According to TM, a two-dimensional structure of Po$_3$Bi$_2$ (bilayer, 0° twist, Po atop Po) has an electron affinity of 4.38 eV. According to mTASK, WS$_2$ (tungsten disulfide) [R$\bar{3}$m, No. 166] has a calculated band gap of 0.00 eV. When WS2 (layer-type, P63/mmc) is measured, the band gap is 1.35 eV. According to MACE-MPA-0 (machine-learned potential), SnCdPb$_2$Se$_2$S$_2$ [Pm, No. 6] (superlattice, 3/3 stacking) has a volume of 26.3 Å³ per atom. According to PET-OMat-S (machine-learned potential), ScLuSe$_4$ [P4mm, No. 99] (superlattice, 3/3 stacking) has a volume of 21.3 Å³ per atom. At the PET-OMat-S+D3(BJ) (machine-learned potential) level, B4 magnesium oxide shows a shear modulus (Hill average) of 42.00 GPa, a Young's modulus (Hill average) of 112.2 GPa, an elastic constant C11 of 190.1 GPa, an elastic constant C12 of 102.1 GPa, an elastic constant C13 of 96.52 GPa and an elastic constant C33 of 110.6 GPa. In the lab, MgO (cubic, Fm-3m) shows a Young's modulus of 320 GPa. In the lab, MgO (periclase, Fm-3m) shows a shear modulus of 130.3 GPa (298 K). At the GAM level, Ag$_2$Au$_8$NbTa [P4/mmm, No. 123] (superlattice, 2/2 stacking) shows a density of states within about 0.4 eV of the Fermi level of 0.511 states/eV per atom. According to rev-vdW-DF2, MoVSe$_2$Te$_2$ [P3m1, No. 156] has a formation energy of -0.47 eV per atom. According to r²SCAN, Nb$_2$NaLiSe$_6$ [Amm2, No. 38] has a formation energy of -0.85 eV per atom. At the GGA-PBEsol level, Zn2Cd2S2SeTe [C2] (1 + 1 superlattice) shows an electron effective mass of 0.10 electron masses. According to r²SCAN, Mn$_2$TaHf [P4/mmm, No. 123] (remark: doubtful: two programs disagree under PBEsol) has a refractive index at 589 nm of 4.786, an extinction coefficient at 589 nm of 2.680 and an extinction coefficient at 193 nm of 2.941. According to RPA@r2SCAN, IrTa [P4/mmm, No. 123] has a formation energy of -0.63 eV per atom. At the rev-vdW-DF2 level, InHS [P$\bar{1}$, No. 2] shows a calculated band gap of 1.56 eV.